According to r2SCAN, FePdPtAu (P4mm) has a formation energy of -0.18 eV per atom. At the r2SCAN+U level, vistepite (Mn4SnH2Si4B2O18) shows a formation energy of -2.50 eV per atom. According to r2SCAN+rVV10, C10H16ClNO (P21) has a formation energy of -0.24 eV per atom. At the r2SCAN level, C15 CaRh2 shows a formation energy of -0.44 eV per atom.